At the DFT-r2SCAN level, tetragonal MnGaSi (space group I4/mmm, No. 139) (+2% (001) biaxial strain) shows a mean atomic volume of 14 A^3/atom.